## CaIrGe₂ (space group Cmcm, #63)
r²SCAN results
colour CIELAB (L*): 72
colour CIELAB (a*): -3
colour CIELAB (b*): 3
colour CIELAB (C*): 4

## Ir₆Ga₃Sn₂B₂ (space group P6̄2m, #189)
r²SCAN results
colour CIELAB (L*): 74
colour CIELAB (a*): 0.00
colour CIELAB (b*): 5
colour CIELAB (C*): 5

## Ba₂Ag₃InGe₄ (space group P4̄m2, #115)
r²SCAN results
colour CIELAB (L*): 74
colour CIELAB (a*): 1
colour CIELAB (b*): -2
colour CIELAB (C*): 2

## Ti2Cu2Zn (space group Cmmm)
r²SCAN results
colour CIELAB (L*): 81
colour CIELAB (a*): 0.00
colour CIELAB (b*): 4
colour CIELAB (C*): 4